We ran r2SCAN0 on GeK3Se3 (#12) (-1.2% biaxial strain in the (010) plane) and found that its calculated VBM–CBM gap is 3.7 eV. We ran GLLB-SC on Br2Sr2Te (#12) and found that its calculated VBM–CBM gap is 5.1 eV. When HNaTe (#11) is calculated with LDA (VWN), the calculated VBM–CBM gap is 2.0 eV. When Cu2CdTiS2Se2 (Fmm2) is calculated with r2SCANh, the calculated VBM–CBM gap is 1.4 eV. We ran optB88-vdW+SOC on CrPt3 (#221) (on the lattice of CrAu3) and found that its calculated VBM–CBM gap is 0.0 eV. Experimentally, unstrained Fe3Si (Fm-3m) has a band gap of 0 eV (metallic, no gap). We ran rMS-RPBEl on Fe3Si (#225) (-1.2% uniaxial strain along [110]) and found that its calculated VBM–CBM gap is 0.0 eV. We ran DFT-HSE06 on AuCuHgS4Sn (#82) and found that its calculated VBM–CBM gap is 0.4 eV. When In2MgSe4 (#121) is calculated with DSH, the calculated VBM–CBM gap is 2.5 eV. We ran evGW0@r2SCAN on As4Ir4Se3Te (#146) and found that its calculated VBM–CBM gap is 1.6 eV. We ran SCAN0 on AuBaO2 (#12) and found that its calculated VBM–CBM gap is 3.8 eV. When Ag2SiTe4Zn (#82) is calculated with DFT-HSE06, the calculated VBM–CBM gap is 1.6 eV. We ran DFT-r2SCAN on Al2InP3 (#44) (at 1 GPa) and found that its calculated VBM–CBM gap is 1.8 eV. We ran DFT-PBEsol on Na4BaP2 (R-3m) (on the lattice of Na4RaP2) and found that its calculated VBM–CBM gap is 0.8 eV. When ClI5In2KSc (#1) is calculated with DFT-r2SCAN, the calculated VBM–CBM gap is 2.2 eV. When CaSi2 (Cc type, tetragonal) is measured, the band gap is 0 eV (a metal, no gap). We ran DFT-PBEsol on CaSi2 (#212) and found that its calculated VBM–CBM gap is 0.0 eV. When CHf2O (#129) is calculated with GAM, the calculated VBM–CBM gap is 0.0 eV.